With r²SCAN+rVV10 with HSE06 band edges, we obtain for Te_Zn in ordered Hg0.5Zn0.5Te (P-4m2, tetragonal) (in the growth that favours it most) (remark: further charges may be stable) a defect formation energy of the +2 charge state for E_F at the valence band edge of 1.15 eV, a defect formation energy of the +1 charge state for E_F at the valence band edge of 1.16 eV and a defect formation energy of the 0 charge state for E_F at the valence band edge of 1.41 eV.

Calculations on Nb_Mo in ordered W0.5Mo0.5S2 (Amm2, orthorhombic) (in the growth that favours it most) with r²SCAN+rVV10 with HSE06 band edges yield a defect formation energy of the 0 charge state for E_F at the valence band edge of 0.28 eV and a defect formation energy of the -1 charge state for E_F at the valence band edge of 0.38 eV.

With r²SCAN with HSE06 band edges, we obtain for Vac_Cd in silver cadmium gallium sulfide (AgCd2GaS4) (Pmn21, orthorhombic) (in the growth that favours it most) (remark: further charges may be stable) a defect formation energy of the +4 charge state for E_F at the valence band edge of 1.90 eV, a defect formation energy of the +2 charge state for E_F at the valence band edge of 1.44 eV, a defect formation energy of the +1 charge state for E_F at the valence band edge of 2.08 eV, a defect formation energy of the -1 charge state for E_F at the valence band edge of 2.81 eV and a defect formation energy of the -2 charge state for E_F at the valence band edge of 3.85 eV.

Calculations on Vac_Zn in ordered Mg0.5Zn0.5S (P-4m2, tetragonal) (in the growth that favours it most) with r²SCAN with HSE06 band edges (remark: further charges may be stable) yield a defect formation energy of the -2 charge state for E_F at the valence band edge of 5.70 eV.